DFT results

Crystal  Space group  Case  Functional  Formation energy [eV/atom]  experimental value
Ba3NiO5  I4/mcm  -  DFT (r2SCAN)  -2.24  -
Li2CuPO4  Pmn21  -  DFT (r2SCAN)  -2.12  -
Cr2SiO4  Fddd  no spin  r2SCAN+U  -1.75  -
AgAl2Te3I  Cm  -  r2SCAN+rVV10  -0.48  -
α-manganese sulfate  -  -  DFT (r2SCAN)  -1.73  formation enthalpy -1064 kJ/mol (298 K)
Cs4CdBi2  R-3m  -  r2SCAN+rVV10  -0.51  -
SrCu2Si2  I4/mmm  -  DFT (r2SCAN)  -0.38  -
YCrSbO6  P312  -  r2SCAN+U  -2.46  -